First-principles data

LAK with a full core hole on r2SCAN geometries run on non-crystalline InGaZnO4, O atom (neighbours Ga at 1.87 Å (which has 4 O), Zn at 1.89 Å (4 O), Zn at 1.96 Å (4 O); 2.54 Å from the defect) at an O vacancy (charge 0; the missing O was bonded to 1 In and 3 Zn; nearest metals In at 1.6 Å, Zn at 1.8 Å, Zn at 2.2 Å, Zn at 2.6 Å and In at 3.2 Å), 1 eV broadening, energy scale calibrated to ZnO's measured peak (remark: not checked against measurements; a learned potential made the glass) finished: σ_peak (O K-edge absorption, 1st of 4 peaks) = 1.05 Mb, X-ray absorption cross-section σ at the 2nd of 4 O K-edge peaks = 0.61 Mb, O K-edge absorption cross section at the 3rd of 4 peaks = 0.55 Mb, oxygen K-edge X-ray absorption cross section at peak 4 of 4 = 0.48 Mb
r2SCAN with half a core hole run on amorphous In-Ga-Zn oxide (In:Ga:Zn = 2:1:1), O atom (of a hydroxyl; neighbours Zn at 1.98 Å (which has 5 O), In at 2.06 Å (5 O); H at 0.985 Å; 0.98 Å from the defect) at interstitial H (charge +1; as a hydroxyl; nearest metals Zn at 2.5 Å, In at 2.5 Å, In at 2.6 Å, Ga at 2.7 Å and In at 3.1 Å), 1 eV broadening, energy scale calibrated to ZnO's measured peak (remark: not checked against measurements; a learned potential made the glass) finished: σ_peak (O K-edge absorption, 1st of 3 peaks) = 0.56 Mb, X-ray absorption cross-section σ at the 2nd of 3 O K-edge peaks = 1.13 Mb, O K-edge absorption cross section at the 3rd of 3 peaks = 1.23 Mb
r2SCAN with a full core hole run on amorphous In-Zn-O with In:Zn = 1:3, O atom (of a hydroxyl; neighbours Zn at 2.05 Å (which has 4 O), Zn at 2.09 Å (4 O), Zn at 2.13 Å (5 O); H at 0.968 Å; 0.97 Å from the defect) at interstitial H (charge +1; as a hydroxyl; nearest metals Zn at 2.3 Å, Zn at 2.4 Å, Zn at 2.5 Å, Zn at 2.6 Å and Zn at 2.7 Å), 1 eV broadening, energy scale calibrated to ZnO's measured peak (remark: not checked against measurements; a learned potential made the glass) finished: σ_peak (O K-edge absorption, 1st of 3 peaks) = 1.19 Mb, X-ray absorption cross-section σ at the 2nd of 3 O K-edge peaks = 1.11 Mb, O K-edge absorption cross section at the 3rd of 3 peaks = 0.48 Mb
r2SCAN with half a core hole run on amorphous In-Zn oxide (In:Zn = 1:1), O atom (neighbours In at 2.05 Å (which has 5 O), In at 2.05 Å (5 O), In at 2.08 Å (6 O)), defect-free, quenched sample 2, 1 eV broadening, energy scale calibrated to ZnO's measured peak (remark: not checked against measurements; a learned potential made the glass) finished: σ_peak (O K-edge absorption, 1st of 2 peaks) = 1.08 Mb, X-ray absorption cross-section σ at the 2nd of 2 O K-edge peaks = 0.44 Mb
LAK with a full core hole on r2SCAN geometries run on amorphous InGaZnO_x (In/Ga/Zn molar ratio 3/1/2), O atom (neighbours Ga at 1.85 Å (which has 5 O), Zn at 1.97 Å (4 O), Zn at 2.02 Å (4 O), In at 2.25 Å (4 O); 2.87 Å from the defect) at an O vacancy (charge 0; the missing O was bonded to 2 In and 1 Ga; nearest metals In at 1.5 Å, In at 1.6 Å, Ga at 2.9 Å, Ga at 3.1 Å and In at 3.4 Å), 1 eV broadening, energy scale calibrated to ZnO's measured peak (remark: not checked against measurements; a learned potential made the glass; it may ionize in a larger cell; includes a lasting rearrangement of the glass) finished: σ_peak (O K-edge absorption, 1st of 3 peaks) = 0.92 Mb, X-ray absorption cross-section σ at the 2nd of 3 O K-edge peaks = 0.60 Mb, O K-edge absorption cross section at the 3rd of 3 peaks = 0.60 Mb
r2SCAN with a full core hole run on amorphous InGaZnO_x (In/Ga/Zn molar ratio 4/1/1), O atom (neighbours In at 2.05 Å (which has 6 O), In at 2.11 Å (6 O), In at 2.15 Å (6 O)), defect-free, quenched sample 4, 1 eV broadening, energy scale calibrated to ZnO's measured peak (remark: not checked against measurements; a learned potential made the glass) finished: σ_peak (O K-edge absorption, 1st of 4 peaks) = 0.76 Mb, X-ray absorption cross-section σ at the 2nd of 4 O K-edge peaks = 0.79 Mb, O K-edge absorption cross section at the 3rd of 4 peaks = 0.71 Mb, oxygen K-edge X-ray absorption cross section at peak 4 of 4 = 0.40 Mb
LAK with a full core hole on r2SCAN geometries run on amorphous In-Ga-Zn oxide (In:Ga:Zn = 3:1:1), O atom (neighbours Zn at 1.92 Å (which has 4 O), Zn at 1.97 Å (5 O), Zn at 1.98 Å (5 O), In at 2.13 Å (6 O)), defect-free, quenched sample 3, rearranged to a lower form, 1 eV broadening, energy scale calibrated to ZnO's measured peak (remark: not checked against measurements; a learned potential made the glass) finished: σ_peak (O K-edge absorption, 1st of 2 peaks) = 1.31 Mb, X-ray absorption cross-section σ at the 2nd of 2 O K-edge peaks = 0.66 Mb
r2SCAN with half a core hole run on amorphous InGaZnO_x (In/Ga/Zn molar ratio 1/1/2), O atom (neighbours Zn at 1.84 Å (which has 3 O), Zn at 1.95 Å (4 O), Zn at 2.16 Å (5 O), In at 2.21 Å (6 O)), defect-free, quenched sample 1, 1 eV broadening, energy scale calibrated to ZnO's measured peak (remark: not checked against measurements; a learned potential made the glass) finished: σ_peak (O K-edge absorption, 1st of 4 peaks) = 0.90 Mb, X-ray absorption cross-section σ at the 2nd of 4 O K-edge peaks = 0.95 Mb, O K-edge absorption cross section at the 3rd of 4 peaks = 0.94 Mb, oxygen K-edge X-ray absorption cross section at peak 4 of 4 = 0.51 Mb
LAK with a full core hole on r2SCAN geometries run on amorphous InGaZnO_x (In/Ga/Zn molar ratio 1/3/2), O atom (neighbours Ga at 1.85 Å (which has 4 O), In at 2.14 Å (4 O), Zn at 2.14 Å (4 O), Zn at 2.16 Å (5 O); 2.4 Å from the defect) at an O vacancy (charge +2; the missing O was bonded to 1 In, 1 Ga and 2 Zn; nearest metals In at 2.4 Å, Zn at 2.5 Å, Zn at 2.8 Å, Ga at 3.0 Å and Ga at 3.3 Å), 1 eV broadening, energy scale calibrated to ZnO's measured peak (remark: not checked against measurements; a learned potential made the glass) finished: σ_peak (O K-edge absorption, 1st of 4 peaks) = 1.25 Mb, X-ray absorption cross-section σ at the 2nd of 4 O K-edge peaks = 0.96 Mb, O K-edge absorption cross section at the 3rd of 4 peaks = 0.43 Mb, oxygen K-edge X-ray absorption cross section at peak 4 of 4 = 0.34 Mb
r2SCAN with a full core hole run on amorphous InGaZnO_x (In/Ga/Zn molar ratio 1/2/1), O atom (neighbours Ga at 1.83 Å (which has 4 O), Zn at 1.96 Å (5 O), In at 2.14 Å (5 O)), defect-free, quenched sample 3, 1 eV broadening, energy scale calibrated to ZnO's measured peak (remark: not checked against measurements; a learned potential made the glass) finished: σ_peak (O K-edge absorption, 1st of 4 peaks) = 1.03 Mb, X-ray absorption cross-section σ at the 2nd of 4 O K-edge peaks = 0.94 Mb, O K-edge absorption cross section at the 3rd of 4 peaks = 0.75 Mb, oxygen K-edge X-ray absorption cross section at peak 4 of 4 = 0.44 Mb
LAK with a full core hole on r2SCAN geometries run on amorphous In-Ga-Zn oxide (In:Ga:Zn = 10:1:1), O atom (neighbours In at 2.13 Å (which has 5 O), In at 2.15 Å (6 O), In at 2.19 Å (5 O), Zn at 2.24 Å (4 O)), defect-free, quenched sample 2, 1 eV broadening, energy scale calibrated to ZnO's measured peak (remark: not checked against measurements; a learned potential made the glass) finished: σ_peak (O K-edge absorption, 1st of 3 peaks) = 1.10 Mb, X-ray absorption cross-section σ at the 2nd of 3 O K-edge peaks = 0.71 Mb, O K-edge absorption cross section at the 3rd of 3 peaks = 0.34 Mb
LAK with a full core hole on r2SCAN geometries run on amorphous InGaZnO_x (In/Ga/Zn molar ratio 4/2/3), O atom (neighbours Ga at 1.84 Å (which has 4 O), Zn at 1.99 Å (4 O), In at 2.22 Å (6 O), In at 2.61 Å (5 O)), defect-free, quenched sample 2, 1 eV broadening, energy scale calibrated to ZnO's measured peak (remark: not checked against measurements; a learned potential made the glass) finished: σ_peak (O K-edge absorption, 1st of 2 peaks) = 1.16 Mb, X-ray absorption cross-section σ at the 2nd of 2 O K-edge peaks = 1.13 Mb
r2SCAN with a full core hole run on amorphous In-Ga-O with In:Ga = 3:1, O atom (neighbours Ga at 1.88 Å (which has 4 O), Ga at 1.91 Å (4 O), In at 2.19 Å (5 O), In at 2.55 Å (6 O); 2.25 Å from the defect) at an O vacancy (charge +2; the missing O was bonded to 4 In and 1 Ga; nearest metals Ga at 2.2 Å, In at 2.2 Å, In at 2.4 Å, In at 2.5 Å and In at 2.6 Å), 1 eV broadening, energy scale calibrated to ZnO's measured peak (remark: not checked against measurements; a learned potential made the glass; includes a lasting rearrangement of the glass) finished: σ_peak (O K-edge absorption, 1st of 2 peaks) = 1.15 Mb, X-ray absorption cross-section σ at the 2nd of 2 O K-edge peaks = 0.68 Mb
r2SCAN with a full core hole run on amorphous In-Ga-O with In:Ga = 1:1, O atom (neighbours Ga at 1.89 Å (which has 4 O), Ga at 2.09 Å (5 O), In at 2.16 Å (6 O), In at 2.21 Å (5 O)), defect-free, quenched sample 3, 1 eV broadening, energy scale calibrated to ZnO's measured peak (remark: not checked against measurements; a learned potential made the glass) finished: σ_peak (O K-edge absorption, 1st of 4 peaks) = 0.93 Mb, X-ray absorption cross-section σ at the 2nd of 4 O K-edge peaks = 0.85 Mb, O K-edge absorption cross section at the 3rd of 4 peaks = 0.84 Mb, oxygen K-edge X-ray absorption cross section at peak 4 of 4 = 0.37 Mb
r2SCAN with half a core hole run on amorphous InGaZnO_x (In/Ga/Zn molar ratio 1/1/4), O atom (neighbours Ga at 1.82 Å (which has 4 O), Zn at 1.98 Å (4 O), Zn at 2.04 Å (4 O), Zn at 2.13 Å (5 O)), defect-free, quenched sample 3, 1 eV broadening, energy scale calibrated to ZnO's measured peak (remark: not checked against measurements; a learned potential made the glass) finished: σ_peak (O K-edge absorption, 1st of 3 peaks) = 1.20 Mb, X-ray absorption cross-section σ at the 2nd of 3 O K-edge peaks = 1.08 Mb, O K-edge absorption cross section at the 3rd of 3 peaks = 0.49 Mb
r2SCAN with half a core hole run on amorphous InGaZnO_x (In/Ga/Zn molar ratio 2/1/2), O atom (neighbours Ga at 1.84 Å (which has 5 O), Ga at 1.85 Å (4 O), Zn at 2.12 Å (5 O), Zn at 2.29 Å (5 O)), defect-free, quenched sample 4, 1 eV broadening, energy scale calibrated to ZnO's measured peak (remark: not checked against measurements; a learned potential made the glass) finished: σ_peak (O K-edge absorption, 1st of 2 peaks) = 1.32 Mb, X-ray absorption cross-section σ at the 2nd of 2 O K-edge peaks = 1.27 Mb
LAK with a full core hole on r2SCAN geometries run on amorphous In-Ga-Zn oxide (In:Ga:Zn = 5:1:6), O atom (neighbours In at 2.07 Å (which has 5 O), In at 2.16 Å (6 O), In at 2.20 Å (6 O)), defect-free, quenched sample 2, 1 eV broadening, energy scale calibrated to ZnO's measured peak (remark: not checked against measurements; a learned potential made the glass) finished: σ_peak (O K-edge absorption, 1st of 3 peaks) = 0.95 Mb, X-ray absorption cross-section σ at the 2nd of 3 O K-edge peaks = 0.67 Mb, O K-edge absorption cross section at the 3rd of 3 peaks = 0.31 Mb
r2SCAN with half a core hole run on amorphous Ga2O3, O atom (neighbours Ga at 1.86 Å (which has 4 O), Ga at 1.88 Å (4 O), Ga at 1.94 Å (6 O)), defect-free, quenched sample 2, 1 eV broadening, energy scale calibrated to ZnO's measured peak (remark: not checked against measurements; a learned potential made the glass) finished: σ_peak (O K-edge absorption, 1st of 3 peaks) = 1.25 Mb, X-ray absorption cross-section σ at the 2nd of 3 O K-edge peaks = 1.32 Mb, O K-edge absorption cross section at the 3rd of 3 peaks = 0.43 Mb